Calculated properties

LuAuGe(11-20) surface (P6_3mc, No. 186), 6.5 Å film / DFT-LDA (remark: doubtful) / E_vac − E_F: 4.57 eV
ordered Al0.25In0.5Ga0.25Te0.25Se0.75 (Cm, No. 8) / PBE+D3(BJ) / mean atomic volume: 28.2 Å³ per atom
ordered Mg1.5Zn1.5Ga0.5Al1.5O6 (Cm, No. 8) / MACE-MPA-0 (machine-learned potential) / incompressibility: 155 GPa
NiCu(11-20) surface (P-6m2, No. 187), 4.9 Å film / DFT (PBEsol) / mean density of states in a window of roughly ±0.2 eV centred on E_F: 1.190 states/eV per atom / spin polarisation in the vicinity of the Fermi level: -55.42 % / maximum atom-resolved spin moment: 0.430 μB